Calculations on Ni-site Fe in Ni<sub>2</sub>Zn<sub>3</sub>Ge (Fd-3m, no. 227) (1 in every 8 substituted) with DFT-PBEsol (remark: doubtful) yield a net spin magnetic moment per cell of 1.746 μ_B.
With DFT-PBEsol, we obtain for a (10-10)-oriented surface of V<sub>3</sub>Mo<sub>3</sub>Si<sub>2</sub> (R32, no. 155) (thickness t = 5.8 Å) a calculated band-gap energy of 0.00 eV.
With r2SCAN+SOC, we obtain for a (001)-oriented surface of AgAl<sub>3</sub> (P4/nmm, no. 129) (thickness t = 15.8 Å) (remark: doubtful: it includes the strain energy of another functional's geometry) a γ<sub>surf</sub> of 1.17 J/m².
Calculations on CaAg2SiS4 (I222) with DFT-PBEsol yield a strong-absorption edge at α = 10 × 10⁴ cm⁻¹ of 2.333 eV, a reflectance R at λ = 589 nm of 28.22 %, a real refractive index (589 nm) of 3.253, an Im(ñ) at 589 nm of 0.199, a real refractive index (193 nm) of 2.056 and an Im(ñ) at 193 nm of 1.822.
Calculations on a (010)-oriented surface of TiTaW<sub>2</sub> (Imm2, no. 44) (thickness t = 6.8 Å) with vdW-DF2 yield a near-Fermi-level density of states (DOS, window half-width ≈ 0.2 eV) of 1.267 states/eV per atom.
With HSE03, we obtain for the (010) surface of V4W5 (C2/m) (4.3 Å film) a vacuum work function of 4.74 eV.
Calculations on InAl<sub>3</sub>Ga<sub>2</sub>Te<sub>3</sub>Se<sub>3</sub> (Cm, no. 8) with r2SCAN+D3(BJ) yield an effective mass of electrons of 0.28 m0.
With r2SCAN+rVV10, we obtain for a two-dimensional crystal of NbS<sub>2</sub>Br<sub>2</sub> (C2/m, no. 12) (layer count 3) a conduction band minimum below the vacuum level of 4.04 eV.